Computed values

α-Al2O3 (R-3c), interstitial O, net spin 2 μB at charge +2 and 1 μB at charge +1 by DD-r2SCAN + one-dimensional multiphonon theory with HSE06 coupling (remark: the same atoms are lower as another defect; the spin is unsure; the carrier changes its orbital on the way; from an extrapolated curve; such values missed their lab check badly, and real capture can be far faster) -> direct NMP hole capture cross section, 300 K, charge state +1 5.8e-19 cm²
Cu at the coincidence interface of Ir(111) with O-terminated α-quartz SiO2(0001), one solute atom per 0.83 nm², matched at 13:4 surface cells, rotated by 13.9°, SiO2 strained by -0.4% and -0.4% by GGA-PBEsol (remark: the same calculation in r2SCAN missed its lab check; an idealized interface, with no sites tried inside the SiO2; the partner has distorted; the fracture surfaces are metastable; the bare oxygen-rich face may have a lower form) -> Δ(2γ_int) per solute atom in the Rice-Wang model, solute on the Ir fracture surface (negative = embrittling) 0.68 eV
Pt5AgSi (P4/mmm), r2SCAN structure by HSE06 + Boltzmann transport with a constant relaxation time (remark: the same calculation in r2SCAN missed its lab check on Hall coefficients for a constant mean free path; the mean Hall coefficient's sign depends on the scattering that is assumed; may not be converged) -> ordinary Hall effect (OHE) coefficient in a weak a-axis magnetic field at 295 K (negative for electrons) -0.711 ×10⁻¹⁰ m³/C, ordinary Hall resistivity per unit field ρ$_{H}$/B at 295 K for weak B along c (negative for electron-like conduction) -1.32 ×10⁻¹⁰ m³/C, low-field ordinary Hall constant at 295 K, averaged over field directions (positive if hole-like) -0.913 ×10⁻¹⁰ m³/C
Cl-covered Pt(111) at a coverage of 5.0 Cl atoms/nm², starting from the clean surface, removal of one surface atom as PtCl2(g), 0.80 nm² slab cell by RPBE//r2SCAN+rVV10 (remark: not checked against measurements; an upper bound) -> ΔE$_{removal}$ at the most favorable site found, with any ligands drawn from the surface 2.25 eV
amorphous In-Ga oxide (In:Ga = 1:2), Ga atom (bonded to 4 O; to 5 O without the defect; 2.51 Å from the defect) at interstitial H (charge -1; as a hydroxyl; nearest metals Ga at 2.5 Å, In at 2.6 Å, Ga at 2.7 Å, In at 2.7 Å and In at 3.5 Å) by r²SCAN (remark: not checked against measurements; a learned potential made the glass; metals trap two of the electrons, and in HSE06 such forms are almost never as stable as charge +1; includes a lasting rearrangement of the glass; without the cell's charged background, about 0.2 eV higher per unit of positive charge; with the core hole its sign may differ) -> Ga 1s binding energy shift in the initial-state approximation, relative to the Ga mean in the pristine film -0.11 eV, initial-state gallium 1s core-electron binding energy minus that of the same atom without the defect 0.11 eV
electron-attachment-induced cleavage of vapor-phase ZrH$_{2}$F into neutral ZrH$_{2}$ and the atomic fluorine anion by B2GP-PLYP-D3(BJ)//ωB97X-D3(BJ) (remark: not checked against measurements) -> thermodynamic threshold energy at 0 K 3.59 eV
a C dangling bond (backed by three Si, a C adatom over a second-layer C) near the interface of nitrided SiO2 on the polar faces of 4H-SiC, 0.5 Å into the amorphous SiO2 from interface 1, the Si face, (0001), of 4H-SiC against nitrided SiO2, total charge 0, reaction: C• + H2 → C-H + H by r2SCAN + transition-state theory with a kT/h prefactor (remark: one path at one site in one model; the same calculation in HSE06 missed its lab check) -> log10 of the forward rate constant (s⁻¹) from the ZPE-corrected barrier at 125 °C 9.5, log10 of the forward rate constant (s⁻¹) from the ZPE-corrected barrier at 400 °C 11.1, log10 of the ZPE-corrected reverse rate constant in s⁻¹ at 125 °C 10.0, log10 of the ZPE-corrected reverse rate constant in s⁻¹ at 400 °C 11.4
Ru(0001)-(2×2)-O (0.25 ML, hcp sites) after adsorption of 4.0 F/nm², removal of one surface atom as RuF(g), 1.01 nm² slab cell by rev-vdW-DF2//r2SCAN+rVV10 (remark: not checked against measurements; an upper bound) -> ΔE$_{removal}$ at the most favorable site found, with any ligands drawn from the surface 7.60 eV